Simulation summary

r²SCAN gives half-Heusler LiZnAs in F-43m an electronic permittivity by r2SCAN of 10.13.
Experimentally, GaTe (C2/m) has an electronic permittivity of 6.2. r²SCAN gives epsilon-gallium monotelluride an electronic permittivity by r2SCAN of 7.94.
r²SCAN gives La2OS2 in P21/c an electronic permittivity by r2SCAN of 5.74.
r²SCAN gives Cd4MgS5 in I-4 an electronic permittivity by r2SCAN of 5.04.
r²SCAN predicts that Zr2PbCaO6 in Pmc21 has an electronic permittivity by r2SCAN of 4.98.
r²SCAN gives Ca2ScTaO6 in P21/c an electronic permittivity by r2SCAN of 4.30.
r²SCAN gives Hf2Sr3O7 in Ccce an electronic permittivity by r2SCAN of 3.89.
r²SCAN predicts that Cd2TeS in I-42d has an electronic permittivity by r2SCAN of 6.61.
r²SCAN predicts that Mg3CrN4 in Pmn21 has an electronic permittivity by r2SCAN of 5.43.
r²SCAN predicts that α-dizirconium oxide phosphate has an electronic permittivity by r2SCAN of 3.23.
r²SCAN gives β-bismuth orthoniobate an electronic permittivity by r2SCAN of 5.74.
r²SCAN predicts that Ca4Sb2O9 in P-3c1 has an electronic permittivity by r2SCAN of 3.43.